DFT results

InAlN2 (P-6m2) by GW (G0W0 from PBE) => theoretical band gap 1.60 eV [observed: Al0.5In0.5N (alloy, wurtzite, P63mc): optical gap = 2.56 eV (film, sputtered on sapphire, degenerate n-type 10^20-10^21 cm-3, Burstein-Moss shifted)]
GaInSe2 (#160) by MACE-MPA-0+D3(BJ) (machine-learned potential) (remark: without LO-TO splitting) => top optical phonon 258 cm⁻¹